Computed values

r2SCAN+rVV10 gives CsTb2Ag3Se5 [Cmcm, no. 63] an average atomic basin volume of cesium from Bader analysis of 35.2 Å^3, an average atomic basin volume of silver from Bader analysis of 21.6 Å^3, an average atomic basin volume of terbium from Bader analysis of 16.8 Å^3 and an average atomic basin volume of selenium from Bader analysis of 30.5 Å^3. r2SCAN+rVV10 gives CaMg5Sb4 [P-3m1, no. 164] an average atomic basin volume of calcium from Bader analysis of 15.2 Å^3, an average atomic basin volume of magnesium from Bader analysis of 7.5 Å^3 and an average atomic basin volume of antimony from Bader analysis of 54.3 Å^3. r2SCAN meta-GGA gives Ag5In2O6 [P-31m] an average atomic basin volume of silver from Bader analysis of 17.5 Å^3, an average atomic basin volume of indium from Bader analysis of 11.6 Å^3 and an average atomic basin volume of oxygen from Bader analysis of 12.2 Å^3. r2SCAN meta-GGA predicts that LaPtCu4 [F-43m, no. 216] has an average atomic basin volume of lanthanum from Bader analysis of 18.3 Å^3, an average atomic basin volume of platinum from Bader analysis of 22.1 Å^3 and an average atomic basin volume of copper from Bader analysis of 12.9 Å^3. r2SCAN meta-GGA predicts that Ti5Ru6Sn [Immm, no. 71] has an average atomic basin volume of titanium from Bader analysis of 9.1 Å^3, an average atomic basin volume of ruthenium from Bader analysis of 19.3 Å^3 and an average atomic basin volume of tin from Bader analysis of 15.8 Å^3. r2SCAN meta-GGA gives Ca4YAu5 [P4/mmm, no. 123] an average atomic basin volume of calcium from Bader analysis of 13.9 Å^3, an average atomic basin volume of yttrium from Bader analysis of 15.2 Å^3 and an average atomic basin volume of gold from Bader analysis of 32.7 Å^3. r2SCAN meta-GGA gives Mg3AgIn4 [C2/m, no. 12] an average atomic basin volume of magnesium from Bader analysis of 8.7 Å^3, an average atomic basin volume of silver from Bader analysis of 30.6 Å^3 and an average atomic basin volume of indium from Bader analysis of 33.2 Å^3. r2SCAN+rVV10 gives Rb4Y3USe8 [R-3m, no. 166] an average atomic basin volume of rubidium from Bader analysis of 28.2 Å^3, an average atomic basin volume of yttrium from Bader analysis of 15.5 Å^3, an average atomic basin volume of uranium from Bader analysis of 22.6 Å^3 and an average atomic basin volume of selenium from Bader analysis of 38.5 Å^3. r2SCAN meta-GGA predicts that Hf4CN [I4_1md, no. 109] has an average atomic basin volume of hafnium from Bader analysis of 17.0 Å^3, an average atomic basin volume of carbon from Bader analysis of 14.8 Å^3 and an average atomic basin volume of nitrogen from Bader analysis of 12.0 Å^3. r2SCAN meta-GGA predicts that LaCoRhAs2 [P4/nmm, no. 129] has an average atomic basin volume of lanthanum from Bader analysis of 20.7 Å^3, an average atomic basin volume of cobalt from Bader analysis of 13.7 Å^3, an average atomic basin volume of rhodium from Bader analysis of 18.2 Å^3 and an average atomic basin volume of arsenic from Bader analysis of 18.6 Å^3. r2SCAN meta-GGA gives NiPdZn6 [P4/mmm, no. 123] an average atomic basin volume of nickel from Bader analysis of 13.1 Å^3, an average atomic basin volume of palladium from Bader analysis of 17.4 Å^3 and an average atomic basin volume of zinc from Bader analysis of 12.5 Å^3. r2SCAN meta-GGA gives Mg3IrCu [Cmcm, no. 63] an average atomic basin volume of magnesium from Bader analysis of 6.6 Å^3, an average atomic basin volume of iridium from Bader analysis of 38.6 Å^3 and an average atomic basin volume of copper from Bader analysis of 22.6 Å^3.